V–As pair (neutral atoms, isolated), most stable electronic state found, plus sign indicates excess positive charge on the As side
functional: scalar-relativistic r2SCAN
dipole moment (0.6 Å apart): -4.73 D
dipole moment (0.7 Å apart): -4.83 D
dipole moment (0.8 Å apart): -4.28 D
dipole moment (0.9 Å apart): -3.47 D
dipole moment (1 Å apart): 0.05 D
dipole moment (1.1 Å apart): -0.91 D